Simulation summary

crystal, symmetry, system, method, mean nearest-neighbour distance [Å], average distance from the Y site to its 6 nearest neighbors [Å]
rhombohedral YLuAl2O6, "R3, No. 146", on the lattice of LuBiAl2O6, DFT (PBE), 1.984, 2.360